Calculated properties

Calculations on interstitial N in CaLaSc3RuSn2 (P4/mmm) with r²SCAN yield an E_b of one added N atom of 4.42 eV, a volume change on inserting one N atom of -2.8 Å³ and a M_tot(host cell + one N atom) − M_tot(host cell) of 0.77 μ_B.
Calculations on interstitial N in LaMgPd2Al (P4/nmm) with r²SCAN yield an E_b of one added N atom of 1.10 eV, a volume change on inserting one N atom of 2.2 Å³ and a M_tot(host cell + one N atom) − M_tot(host cell) of 0.00 μ_B.
With r²SCAN, we obtain for the N_i defect in Y2GaSi (#11) an E_b of one added N atom of 1.48 eV, a volume change on inserting one N atom of 4.6 Å³ and a M_tot(host cell + one N atom) − M_tot(host cell) of 0.70 μ_B.
With r²SCAN, we obtain for the N_i defect in LiSc5Al2 (#123) (remark: in a cell of 16 atoms) an E_b of one added N atom of 4.63 eV and a volume change on inserting one N atom of 0.7 Å³.
Calculations on interstitial N in MgAl3 (Pm-3m) with r²SCAN yield an E_b of one added N atom of 0.87 eV, a volume change on inserting one N atom of 12.6 Å³ and a M_tot(host cell + one N atom) − M_tot(host cell) of 0.00 μ_B.
Calculations on interstitial N in Sc6Pd7Al16 (Fm-3m) with r²SCAN yield an E_b of one added N atom of 1.64 eV, a volume change on inserting one N atom of 13.0 Å³ and a M_tot(host cell + one N atom) − M_tot(host cell) of 0.00 μ_B.
Calculations on the N_i defect in Ba3AcAl8 (#51) with r²SCAN yield an E_b of one added N atom of 2.18 eV, a volume change on inserting one N atom of 9.5 Å³ and a M_tot(host cell + one N atom) − M_tot(host cell) of 0.00 μ_B.
With r²SCAN, we obtain for the N_i defect in YScAl (#194) an E_b of one added N atom of 3.28 eV, a volume change on inserting one N atom of 17.9 Å³ and a M_tot(host cell + one N atom) − M_tot(host cell) of -9.68 μ_B.
Calculations on interstitial N in Y2ScTiGe2 (Pccm) with r²SCAN yield an E_b of one added N atom of 2.71 eV, a volume change on inserting one N atom of 5.3 Å³ and a M_tot(host cell + one N atom) − M_tot(host cell) of 1.23 μ_B.
With r²SCAN, we obtain for interstitial N in HfTi2Ni2 (C2/m) an E_b of one added N atom of 4.49 eV, a volume change on inserting one N atom of 1.6 Å³ and a M_tot(host cell + one N atom) − M_tot(host cell) of 0.00 μ_B.
With r²SCAN, we obtain for the N_i defect in CaAl3 (#166) an E_b of one added N atom of 1.63 eV, a volume change on inserting one N atom of 1.3 Å³ and a M_tot(host cell + one N atom) − M_tot(host cell) of 0.00 μ_B.
Calculations on the N_i defect in La3Ru2Sn3 (#12) with r²SCAN yield an E_b of one added N atom of 0.75 eV, a volume change on inserting one N atom of 5.4 Å³ and a M_tot(host cell + one N atom) − M_tot(host cell) of 0.00 μ_B.
With r²SCAN, we obtain for the N_i defect in Zr25Pd3Ge12 (#162) an E_b of one added N atom of 4.33 eV, a volume change on inserting one N atom of -3.4 Å³ and a M_tot(host cell + one N atom) − M_tot(host cell) of 0.00 μ_B.
Calculations on the N_i defect in VAgAl (#129) with r²SCAN yield an E_b of one added N atom of 1.79 eV, a volume change on inserting one N atom of 6.3 Å³ and a M_tot(host cell + one N atom) − M_tot(host cell) of 0.15 μ_B.
Calculations on the N_i defect in Eu2Si (#62) with r²SCAN (remark: in a cell of 12 atoms) yield an E_b of one added N atom of 2.23 eV and a volume change on inserting one N atom of -5.0 Å³.
Calculations on the N_i defect in Sr3LaAl8 (#51) with r²SCAN yield an E_b of one added N atom of 1.87 eV, a volume change on inserting one N atom of 9.3 Å³ and a M_tot(host cell + one N atom) − M_tot(host cell) of -1.68 μ_B.